{"formula": "amorphous Ga-Zn oxide (Ga:Zn = 1:5)", "case": "Zn atom (bonded to 4 O at 1.93 to 2.07 Å), defect-free, quenched sample 6", "xc": "LAK on r2SCAN geometries", "remark": "such values missed their lab check; a learned potential made the glass", "⁶⁷Zn quadrupolar coupling constant C_Q [MHz]": 15.3}
{"formula": "amorphous In-Zn oxide (In:Zn = 1:5)", "case": "Zn atom (bonded to 5 O; 3.47 Å from the defect) at interstitial H (charge -1; as H on metal; nearest metals Zn at 1.7 Å, In at 1.9 Å, Zn at 2.7 Å, Zn at 2.8 Å and Zn at 3.0 Å)", "xc": "r2SCAN", "remark": "such values missed their lab check; a learned potential made the glass; usually not the lowest form at this charge; includes a lasting rearrangement of the glass; the sign means little, as η is near 1", "⁶⁷Zn quadrupolar coupling constant C_Q [MHz]": -11.8, "quadrupole asymmetry parameter η": 0.90}
{"formula": "amorphous gallium zinc oxide with an atomic Ga:Zn ratio of 1:2", "case": "Zn atom (bonded to 4 O at 1.86 to 2.12 Å), defect-free, quenched sample 6", "xc": "r2SCAN with semicore states", "remark": "such values missed their lab check; a learned potential made the glass", "⁶⁷Zn quadrupolar coupling constant C_Q [MHz]": -36.3}